| Formula | Symmetry | System | Theory | Result |
|---|---|---|---|---|
| ScPb2TaO6 | Pmm2 | - | r2SCAN+rVV10 | average electron effective mass 0.33 m_e |
| ordered Ta₀.₂₅Nb₀.₇₅Co₂ | P3m1 | FM | PBEsol | formation enthalpy -0.21 eV per atom |